When B4 Ga1 P4 Sb1 [I4̄, No. 82] is calculated with AM05, the theoretical widest DOS gap near the Fermi level EF is 0.992 eV and the theoretical E_LUMO − E_HOMO is 0.992 eV.

We ran r²SCAN on Sn6Si3Ge [Imm2] and found that its avg. distance from Ge to its 4 NNs is 2.583 Å.

When the Al3 La2 Mg1 Pt2(010) surface [Cm, No. 8] (6.5 Å film) is calculated with HSE, the WF is 3.37 eV.

We ran r²SCAN on a neutral Co-on-Pd antisite (CoPd) (next to 4 Co, 2 Ni and 6 Pd) in Co5 Ni3 Pd4 [Cm, No. 8] (36-atom cell) and found that its density of states N(E) averaged over approximately EF ± 0.4 eV is 0.946 states/eV per atom, its spin polarization around the Fermi energy is -72.02 %, its net spin magnetic moment per cell is 40.62 μB and its maximum site-projected spin moment is 2.102 μB.

When Ag1 Au9 Cu8 [Cm, No. 8] (far pair) is calculated with r2SCAN+rVV10, the density of states N(E) averaged over approximately EF ± 0.4 eV is 0.295 states/eV per atom.

When the Al2 Ga3 N2 Sb3(010) surface [Cm, No. 8] (5.7 Å film) is calculated with HSE, the theoretical direct gap Eg,dir is 1.169 eV.

We ran RS-DDH on Ge replacing Nb (GeNb) in palmierite-type Ba₃Nb₂O₈ [R3̄m, No. 166] (1 in 4) and found that its net spin magnetic moment per cell is 1 μB.

When Be1 Se3 Zn2 [P3m1, No. 156] is calculated with GGA-PBEsol, the bulk modulus B0 is 69 GPa.

We ran MEAM (force field) on the (10-10) surface of TiNi2 [P63/mmc] (8.1 Å film) and found that its specific surface energy is 2.73 J/m^2.

We ran SevenNet-0 (machine-learned potential) on a neutral O vacancy (next to 1 Ca and 3 In) in CaIn5O8 [F-43m] (56-atom cell, from the pure elements) and found that its E_f is 4.47 eV.

We ran r²SCAN on Ru4Bi7Pb [Cm] and found that its bulk modulus B0 is 98 GPa.

We ran r²SCAN on Cs2 F5 Nb1 O1 Rb1 [I4mm, No. 107] (remark: doubtful: a missing or small moment may come from starting with too little spin, or none) and found that its density of states N(E) averaged over approximately EF ± 0.4 eV is 0.281 states/eV per atom.